Calculated properties

## Au, (111) film, about 7 Å thick, with Fe for the outermost Au
PBEsol results
nearest-neighbor distance averaged over all atoms: 2.691 Å
z<sub>max</sub> − z<sub>min</sub> of the atomic positions: 4.211 Å
first-neighbor distance from a substitutional site to the film's host atoms: 2.691 Å

## Ba<sub>4</sub>Sr, (100) film, film thickness ~11 Å, {210}-oriented with respect to the parent cubic axes, Cs in place of the outermost Ba
PBEsol results
nearest-neighbor distance averaged over all atoms: 4.232 Å
z<sub>max</sub> − z<sub>min</sub> of the atomic positions: 11.39 Å
first-neighbor distance from a substitutional site to the film's host atoms: 4.710 Å

## TiTa(010) in Cmmm, no. 65, 13.7 Å thick film
PBEsol results
nearest-neighbor distance averaged over all atoms: 2.732 Å
vertical distance between the film's topmost and bottommost nuclei: 11.36 Å
shortest interatomic distance: 2.693 Å

## AlInN<sub>2</sub>(110) in P4/mmm, no. 123, 6.6 Å thick film
PBEsol results
nearest-neighbor distance averaged over all atoms: 2.091 Å
vertical distance between the film's topmost and bottommost nuclei: 4.640 Å
shortest interatomic distance: 1.960 Å

## WO3 in Cmcm
PBEsol results
remark: doubtful
nearest-neighbor distance averaged over all atoms: 1.807 Å

## PtPdGeSi(010) in Pmc2<sub>1</sub>, no. 26, 18.3 Å thick film
PBEsol results
nearest-neighbor distance averaged over all atoms: 2.444 Å
vertical distance between the film's topmost and bottommost nuclei: 16.99 Å
shortest interatomic distance: 2.362 Å

## NbWSi4 in Cmmm, (010) surface, 4.0 Å film
PBE results
nearest-neighbor distance averaged over all atoms: 2.505 Å
vertical distance between the film's topmost and bottommost nuclei: 2.453 Å
shortest interatomic distance: 2.453 Å

## MgZrRuIn(110) in P4mm, no. 99, 11.6 Å thick film
PBEsol results
nearest-neighbor distance averaged over all atoms: 2.743 Å
vertical distance between the film's topmost and bottommost nuclei: 9.449 Å
shortest interatomic distance: 2.514 Å

## Cd<sub>2</sub>SeTe(11-20) in P3m1, no. 156, 6.7 Å thick film
r2SCAN results
nearest-neighbor distance averaged over all atoms: 2.658 Å
vertical distance between the film's topmost and bottommost nuclei: 5.045 Å
shortest interatomic distance: 2.584 Å

## Ga<sub>2</sub>CO(11-20) in P3m1, no. 156, 6.7 Å thick film
PBE results
nearest-neighbor distance averaged over all atoms: 1.935 Å
vertical distance between the film's topmost and bottommost nuclei: 5.395 Å
shortest interatomic distance: 1.902 Å

## HfSiC<sub>2</sub>(11-20) in R3m, no. 160, 4.9 Å thick film
r2SCAN results
nearest-neighbor distance averaged over all atoms: 1.921 Å
vertical distance between the film's topmost and bottommost nuclei: 3.543 Å
shortest interatomic distance: 1.804 Å

## CoPd(11-20) in R-3m, no. 166, 8.0 Å thick film
PBE results
nearest-neighbor distance averaged over all atoms: 2.511 Å
vertical distance between the film's topmost and bottommost nuclei: 6.851 Å
shortest interatomic distance: 2.389 Å

## Ge5C3 in Cm, (010) surface, 6.7 Å film
PBEsol results
nearest-neighbor distance averaged over all atoms: 1.855 Å
vertical distance between the film's topmost and bottommost nuclei: 6.926 Å
shortest interatomic distance: 1.313 Å

## hexagonal WC(11-20), 7.3 Å thick film
PBE results
nearest-neighbor distance averaged over all atoms: 2.127 Å
vertical distance between the film's topmost and bottommost nuclei: 5.628 Å
shortest interatomic distance: 2.046 Å

## rocksalt HfN(001), 6.7 Å thick film
PBEsol results
nearest-neighbor distance averaged over all atoms: 2.186 Å
vertical distance between the film's topmost and bottommost nuclei: 4.678 Å
shortest interatomic distance: 2.119 Å

## theta-TaN in P-6m2, (11-20) surface, 10.3 Å film
PBE results
nearest-neighbor distance averaged over all atoms: 2.172 Å
vertical distance between the film's topmost and bottommost nuclei: 8.672 Å
shortest interatomic distance: 2.063 Å

## TiHfCN(11-20) in R3m, no. 160, 6.3 Å thick film
PBEsol results
nearest-neighbor distance averaged over all atoms: 2.027 Å
vertical distance between the film's topmost and bottommost nuclei: 4.696 Å
shortest interatomic distance: 1.969 Å

## tetragonal Fe<sub>2</sub>As(100) in P4/nmm, no. 129, 9.2 Å thick film
PBE results
nearest-neighbor distance averaged over all atoms: 2.434 Å
vertical distance between the film's topmost and bottommost nuclei: 8.127 Å
shortest interatomic distance: 2.345 Å

## K2NiF4-type Rb<sub>2</sub>CdCl<sub>4</sub>(100), 13.0 Å thick film
PBEsol results
nearest-neighbor distance averaged over all atoms: 2.753 Å
vertical distance between the film's topmost and bottommost nuclei: 10.81 Å
shortest interatomic distance: 2.512 Å

## WMo<sub>3</sub>C<sub>4</sub>(100) in Imm2, no. 44, 7.2 Å thick film
PBEsol results
nearest-neighbor distance averaged over all atoms: 2.103 Å
vertical distance between the film's topmost and bottommost nuclei: 5.602 Å
shortest interatomic distance: 2.022 Å

## Sc<sub>3</sub>In<sub>2</sub>N<sub>5</sub>(100) in C2/m, no. 12, 4.6 Å thick film
PBEsol results
nearest-neighbor distance averaged over all atoms: 2.116 Å
vertical distance between the film's topmost and bottommost nuclei: 3.498 Å
shortest interatomic distance: 2.030 Å

## TiO<sub>2</sub>, (100) film, ~14 Å thick, outermost O replaced by Se
PBEsol results
nearest-neighbor distance averaged over all atoms: 1.975 Å
z<sub>max</sub> − z<sub>min</sub> of the atomic positions: 14.91 Å
first-neighbor distance from a substitutional site to the film's host atoms: 2.497 Å

## BiSb3S3Te3 in Cm, sheet, 1 layer
PBE+D3(BJ) results
nearest-neighbor distance averaged over all atoms: 2.844 Å
z<sub>max</sub> − z<sub>min</sub> of the atomic positions: 7.209 Å
lattice parameter a: 4.087 Å
lattice parameter b: 7.050 Å

## NiZnSn<sub>2</sub>(11-20) in P-3m1, no. 164, 6.2 Å thick film
PBEsol results
nearest-neighbor distance averaged over all atoms: 2.532 Å
vertical distance between the film's topmost and bottommost nuclei: 4.296 Å
shortest interatomic distance: 2.489 Å

## TaSiC2 in P63mc, (10-10) surface, 11.1 Å film
PBE results
nearest-neighbor distance averaged over all atoms: 1.929 Å
vertical distance between the film's topmost and bottommost nuclei: 10.47 Å
shortest interatomic distance: 1.806 Å

## PtSeTe in P3m1, no. 156, sheet, 4 ML
rev-vdW-DF2 results
nearest-neighbor distance averaged over all atoms: 2.618 Å
z<sub>max</sub> − z<sub>min</sub> of the atomic positions: 17.98 Å
average interlayer distance d: 5.094 Å

## RhCo, (100) film, about 8 Å thick ({0001} on the underlying hexagonal axes), with Ni for the outermost Co
PBEsol results
nearest-neighbor distance averaged over all atoms: 2.499 Å
z<sub>max</sub> − z<sub>min</sub> of the atomic positions: 6.260 Å
first-neighbor distance from a substitutional site to the film's host atoms: 2.473 Å

## Ti<sub>2</sub>GeSi<sub>3</sub>(001) in P2/c, no. 13, 8.6 Å thick film
PBEsol results
nearest-neighbor distance averaged over all atoms: 2.519 Å
vertical distance between the film's topmost and bottommost nuclei: 6.728 Å
shortest interatomic distance: 2.437 Å

## TiSn<sub>2</sub>S<sub>6</sub> in C2/m, no. 12, sheet, 1-layer
PBE+D3(BJ) results
nearest-neighbor distance averaged over all atoms: 2.504 Å
z<sub>max</sub> − z<sub>min</sub> of the atomic positions: 2.983 Å
lattice parameter a: 3.569 Å
lattice parameter b: 18.77 Å

## L12 TaIr3 in Pm-3m, (111) surface, 6.8 Å film
PBE results
nearest-neighbor distance averaged over all atoms: 2.706 Å
vertical distance between the film's topmost and bottommost nuclei: 4.396 Å
shortest interatomic distance: 2.696 Å

## ThPd(001) in Pnma, no. 62, 5.8 Å thick film
r2SCAN results
nearest-neighbor distance averaged over all atoms: 2.826 Å
vertical distance between the film's topmost and bottommost nuclei: 4.498 Å
shortest interatomic distance: 2.809 Å

## HfTiGe<sub>2</sub>Si<sub>2</sub>(100) in C2, no. 5, 8.8 Å thick film
PBE results
nearest-neighbor distance averaged over all atoms: 2.602 Å
vertical distance between the film's topmost and bottommost nuclei: 6.771 Å
shortest interatomic distance: 2.571 Å